DFT results

Formula & Symmetry & Case & Functional & Remark & Result \\
\hline
GaBa(11-20) & P63/mmc & 16.8 Å film & BEEF-vdW & doubtful: it includes the strain energy of another functional's geometry & surface energy σ 0.53 J/m² \\
TaHfS2Te2 & P3m1 & neutral v_S center (next to 3 Ta), 24-atom cell, from the pure elements & r2SCAN+rVV10 & - & E_form 3.05 eV \\
Ca2SiS4 & Fddd & - & DFT (PBEsol) & - & computed largest energy gap near the Fermi level 2.473 eV; computed energy gap between occupied and unoccupied states 2.473 eV \\
enargite-type Cu3PS4 & - & Te_Cu center (site 1 of 2), 1 in 12 & HSE06 hybrid DFT & - & computed largest energy gap near the Fermi level 1.050 eV; computed energy gap between occupied and unoccupied states 1.050 eV; total magnetic moment per cell 1 μB; maximum atom-resolved spin moment 0.477 μB \\
SiSnBi & Cm & - & DFT (PBEsol) & - & lattice constant a 5.054 Å; lattice parameter b 5.070 Å; c-axis lattice parameter 6.258 Å; volumetric mass density 8.047 g cm⁻³; mean nearest-neighbor separation 2.963 Å; mean nearest-neighbour (NN) distance of silicon for a coordination number of 12 3.180 Å \\
Zn3Hg3SeTe5 & Pm & Cd_Hg center (site 2 of 3), 1 in 6 & r2SCAN meta-GGA & - & lattice constant a 6.274 Å; lattice parameter b 4.428 Å; c-axis lattice parameter 13.28 Å; mean distance between the dopant and its 4 nearest neighbours 2.805 Å; change in average atomic volume -0.042 % \\
Ca3SiO5 & P63mc & Ge_Si center, 1 in 4 & HSE06 hybrid DFT & doubtful: it includes the strain energy of another functional's geometry & substitution energy E_sub 3.72 eV \\
CdK2SbH(100) & P21/m & 21.2 Å film & DFT-LDA & - & computed minimum direct energy gap 1.013 eV \\